DFT results

## antipolar o-HfO₂ (Pbca) with 6.25% K cation substitution compensated by 4.69% vacancies on the O sublattice, zero pressure, one Hf₃₀K₂O₆₁ SQS
HSE06 on r2SCAN+rVV10 geometries results
remark: not checked against measurements; the polar phase is strongly distorted
energy relative to the polar Pca21 phase: -27.0 meV per formula unit